First-principles data

We ran rigid-ion Morse (force field) on ScZnAlO4 (R3m) and found that its cell volume per atom is 10.7 A^3/atom.
When Mg2BrI3 (Pm) (-1.5% uniaxial strain along [010]) is calculated with DD-r2SCANH, the calculated band gap is 5.67 eV.